DFT results

KNdSiS4 (space group P2_1) / r2SCAN+rVV10 / one-dimensional r.m.s. amplitude of vibration of potassium atoms at 0 K 0.069 Å / one-dimensional r.m.s. amplitude of vibration of neodymium atoms at 0 K 0.039 Å / one-dimensional r.m.s. amplitude of vibration of silicon atoms at 0 K 0.049 Å / one-dimensional r.m.s. amplitude of vibration of sulfur atoms at 0 K 0.056 Å
ZrOTe (space group P4/nmm) / r2SCAN+SOC (remark: The undoped crystal's own electrons and holes change the coefficient by 10 μV/K or more up to 10¹⁸ per cm³ at 600 K and up to 10¹⁹ at 900 K, and the second set's often at heavier doping and lower temperature too. Those values hang on the gap, and on giving electrons and holes the same relaxation time. r2SCAN usually makes a gap too narrow. HSE06 gives these bands a gap of 1.03 eV) / σ/τ (undoped, 600 K) 0.023 ×10¹⁸ per Ω m s / σ/τ (undoped, 900 K) 0.36 ×10¹⁸ per Ω m s